1. Ruddlesden-Popper SrLa2Al2O7, Sr_La: r2SCAN with HSE06 band edges (remark: further charges may be stable) (0/−) acceptor level above the valence band 0.74 eV, (0/−) acceptor level below the conduction band 3.64 eV
2. CaMnF5 (C2/c), (10-2) surface, ending in F over CaMnF3: r2SCAN+U atom-projected moment m of the Mn atoms closest to the surface 3.21 μ_B